Calculated properties

Within AM05, the (001) surface of NiV2S4 (C2/m) (5.2 Å film) is found to have a calculated bandgap of 0.00 eV.
Within r2SCAN+SOC, the tetragonal TaPt$_{4}$ (1 0 1) surface (I4/m) (13.3 Å film) is found to have a calculated bandgap of 0.00 eV.
monoclinic RhBi$_{2}$ (P2$_{1}$/c) was studied in WC, where its calculated bandgap equals 0.00 eV. Measurements on RhBi2 (phase not stated) find a band gap of 0 eV (a metal, no gap).
Within DFT-HSE06, monoclinic CsMgTlTe$_{2}$ (C2/m) is found to have a calculated bandgap of 1.98 eV.